{"formula": "orthorhombic Fe-Pt-Au-Ir compound Fe₂PtAu₃Ir₂", "sg": "Pmmm", "xc": "r2SCAN meta-GGA", "average volume per atom [A^3/atom]": 15.3}
{"formula": "CsSnSbBr6", "sg": "P312", "xc": "GGA-PBEsol", "average volume per atom [A^3/atom]": 42.1}